According to r2SCAN on r2SCAN+rVV10 geometries, an unsupported 6-cation-layer (001) slab cleaved from ferroelectric o-HfO2 (Pca21) (polar axis c, 1×2 cell, with 2 × (OH⁻ added on the positive face and H⁺ added on the negative face), doped with 1 Ta for Hf and 1 N for O per 52 Å² cell, dopants in the middle layers) (remark: not checked against measurements) has a solution energy (taking up monoclinic TaON and giving off monoclinic HfO2) of 0.507 eV per Ta. At the r2SCAN ΔSCF on r2SCAN+rVV10 geometries level, a surface Al atom (bonded to 3 O, and to O of the adsorbate; 0.6 Å below the adsorbate-free surface's top heavy atom) beside reacted H2O (split into OH (on Al) and H (on O)) on bare amorphous Al2O3 (coverage 0.90 per nm²) (remark: one small patch, and a learned potential made the glass; its calibration, in a metal, may not carry over; other products may be lower) shows a core-level Al 2p3/2 binding energy (from the vacuum level of the adsorbate-free surface, calibrated to one measured line) of 80.17 eV. According to B3LYP-D4/C-PCM, the first intermediate in the aqueous cleavage of the Si-N bond of Si(NH2)2F-N(SiH3)2 (a cluster model of silicon nitride) by water (3 further explicit waters, in pure water, associative path; at this point: adduct) has a Si-N distance (bond to the leaving group) of 1.749 Å, a Si-O distance (new bond) of 2.107 Å and an angle between the new bond and the bond to the leaving group of 87 degrees. According to optB88-vdW//r2SCAN+rVV10, the reaction Hf(NEtMe)4 → Hf(NEtMe)3* + NEtMe* (Hf(NEtMe)4 = tetrakis(ethylmethylamido)hafnium) at a full inhibitor layer of 3-hexyne (bound by hexyne → C6H9* + ½ H2; 3.2 per nm²), less one molecule per cell, on bare Ru(0001) (1.57 nm² cell) (remark: not checked against measurements; a structure isn't fully relaxed; from a constrained structure, not a true saddle) has a transition-state energy (relative to the separated reactants) of 1.67 eV, an activation barrier (from the adsorbed state) of 2.60 eV and a shift of the transition-state energy by the inhibitor (inhibited less uninhibited surface, each at its best site) of 3.99 eV. At the transition-state theory on r2SCAN-D4//PBE0-D3(BJ) level, the gas-phase reaction HfCp2Me2 + NH3 → HfCp2Me(NH2) + CH4 (remark: not checked against measurements; the barrier from the reactants' complex may be much higher) shows a log10 of the rate per molecule in s⁻¹ under 100 Pa of the co-reactant (200 °C) of -5.9, a log10 of the rate per molecule in s⁻¹ under 100 Pa of the co-reactant (300 °C) of -4.5 and a log10 of the rate per molecule in s⁻¹ under 100 Pa of the co-reactant (400 °C) of -3.5. At the r2SCAN+rVV10 on rescaled rev-vdW-DF2 geometries level, outward hopping of atomic N at the Mo(110) facet (the most weakly bound atom of an adsorbed layer of 10.7 N atoms/nm² (6 per cell), with the others left on the surface, from its most stable site 2.15 to 4.3 Å deep to that up to 2.15 Å deep) (remark: not checked against measurements; a whole plane shifted sideways, so it may depend on the slab's size) shows an overall barrier (without zero-point energy) of 1.08 eV. At the HSE level, F on O's site next to N on O's site in wurtzite ZnO [P63mc] (in its lowest form at each charge) (remark: not checked against measurements) shows a relaxation volume (charge 0) of 5.6 Å³, a slope of the formation energy with tensile biaxial strain in the (001) plane (charge 0) of -57 meV/%, a slope of the formation energy with tensile strain under uniaxial stress along [100] (charge 0, minimum over orientations) of -17 meV/% and a slope of the formation energy with tensile strain under uniaxial stress along [100] (charge 0, maximum over orientations) of -13 meV/%. According to r2SCAN with semicore states, an O atom (bonded to 3 In and 1 Zn at 2.07 to 2.24 Å) in amorphous InGaZnO4 (cooled at 270 K/ps) (defect-free, quenched sample 6) (remark: such values missed their lab check; a learned potential made the glass) has a quadrupole coupling C_Q of ¹⁷O of -3.18 MHz. At the r2SCAN ΔSCF on r2SCAN+rVV10 geometries level, an O atom (bonded to C, and to Si of the surface) of intact adsorbed CF3COOH on adsorbate-free CoSi2(111) cut to expose an intact Si-Co-Si sandwich layer (coverage 0.91 per nm²) (remark: its lab check passed, but had no case like this; at best metastable, as a reacted form is lower) shows a core-level O 1s binding energy (from the Fermi level, calibrated to one measured line) of 531.88 eV. According to r2SCAN + spin-orbit coupling + Boltzmann transport with a constant mean free path, LaNiP (lanthanum nickel phosphide) [P6_3/mmc] (r2SCAN structure) (remark: the same calculation in r2SCAN missed its lab check; so anisotropic that a polycrystal's value can lie far from the mean) has an ordinary weak-field Hall coefficient at 295 K (negative if electron-like) (field along a) of 1.75 ×10⁻¹⁰ m³/C, an ordinary weak-field Hall coefficient at 295 K (negative if electron-like) (field along c) of -0.277 ×10⁻¹⁰ m³/C and an ordinary weak-field Hall coefficient at 295 K (negative if electron-like) (averaged over directions) of 1.07 ×10⁻¹⁰ m³/C. At the DLPNO-CCSD(T)/CBS//B3LYP-D4 plus ωB97M-V/SMD solvation level, splitting of Si(CH3)2(OH)–CH3 (a cluster mimicking low-k organosilica) at the Si–C bond by F⁻ in water (3 further explicit waters, etchant at 1 mol/L, direct path with no adduct) (remark: this method missed its lab check; the change with temperature is unreliable) shows a log10 of the Eyring rate per bond in s⁻¹ (80 °C, 1 mol/L of etchant) of -14.3. According to HSE06 ΔSCF on r2SCAN+rVV10 geometries, a C atom (bonded to 3 H and Si; one of 3 alike) of intact adsorbed SiMe3Cl on fluorinated monoclinic HfO2(-111), with 18.3 F per nm² (coverage 0.76 per nm²) (remark: not checked against measurements; the surface is metastable, as it has a lower form; a bond of the surface opens) has a core-level C 1s binding-energy shift (relative to C bonded to 3 H and Si in gaseous SiMe3Cl) of 0.88 eV. According to PBE0-D3(BJ), the gas-phase reaction Rh(EtCp)(CO)2 → Rh(CO)2 + EtCp (remark: not checked against measurements) has a reaction enthalpy at 298 K of 357.4 kJ/mol and a reaction entropy at 298 K and 1 bar of 207 J/(mol K). According to r2SCAN+rVV10, one Cl2 molecule in B/P co-doped amorphous silica (3 B and 2 P per 14 Si, Si28B6P4O75 supercell) (at one cell's bottleneck, in a ring of 5 Si, 1 B, 1 P and 7 O atoms, centred 2.19 Å from the nearest atom of the undisturbed glass, closest contact Cl to B 2.56 Å) (remark: the glass is a bond-switching model) has a length of the hop over the barrier of 6.8 Å, a largest net move of an atom of the glass in the hop over the barrier of 0.4 Å, a barrier of that single hop from its shallower side (at coarser settings) of 1.57 eV and a barrier of that single hop from its deeper side (at coarser settings) of 1.61 eV. According to detailed balance with unit sticking on rev-vdW-DF2, Al(CH3CH(CH2)CH3)2(iPr-amd) adsorbed on Al-terminated θ-CuAl2(001) (iPr-amd: N,N'-diisopropylacetamidinate) (remark: this method missed its lab check on binding energies) has a log10 of the desorption rate constant in s⁻¹ (200 °C) of 7.5, a log10 of the desorption rate constant in s⁻¹ (300 °C) of 9.5 and a log10 of the desorption rate constant in s⁻¹ (400 °C) of 10.8. At the r2SCAN+rVV10 on rescaled rev-vdW-DF2 geometries level, N substituting for one Rh atom at a depth of 5.2 Å in Rh(110) (N relaxes off the site) (remark: the same calculation in rev-vdW-DF2 missed its lab check on pure metals) shows a substitution energy (N taken from gaseous NH3 minus 3/2 H2, Rh returned to solid Rh) of 3.54 eV.